Computed values

Task: estimate the RPBE result for PbCdSTe (112̄0) (R3m) (thickness t = 6.4 Å).
Answer: ionisation energy 4.99 eV

Task: estimate the GGA-PBE result for the (11-20) surface of CsRbH2 (R-3m) (6.6 Å film).
Answer: ionisation energy 2.96 eV

Q: What does DFT-LDA give for lanthanum replacing strontium (La_Sr) in Sr₂TiRuO₆ (P4/mmm) (substitution level 1/8)?
A: The density of electronic states g(E) within roughly 0.4 eV on either side of the Fermi level is 0.330 states/eV per atom.

Q: What does GGA-PBE give for arsenic replacing selenium (As_Se) in hexagonal zinc selenide (+2% biaxial strain in the (0001) plane, 1/18 doping) (remark: doubtful)?
A: The total spin magnetic moment of the cell is 0.235 μB and the largest single-site spin moment (m_max) is 0.087 μB.

Q: What does HSE06+D3(BJ) give for rock-salt lithium chloride (110) (thickness t = 3.6 Å)?
A: The calculated energy band gap is 6.46 eV.
Experiment gives bulk LiCl (NaCl structure, Fm-3m) a band gap of 9.4 eV.

Task: estimate the GGA-PBEsol result for P substituting for C in Hf3CN2 (P-3m1) (1 in 4).
Answer: density of electronic states g(E) within roughly 0.4 eV on either side of the Fermi level 0.284 states/eV per atom

Task: estimate the DFT-LDA result for WMo (001) (Imma) (thickness t = 4.4 Å).
Answer: density of electronic states g(E) within roughly 0.2 eV on either side of the Fermi level 0.878 states/eV per atom

Task: estimate the GGA-PBEsol result for Zn₄SO₃ (P4̄3m) (remark: doubtful: it includes the strain energy of another functional's geometry).
Answer: excess enthalpy over a mechanical mixture of F4̄3m ZnO and F4̄3m ZnS 76.56 meV atom⁻¹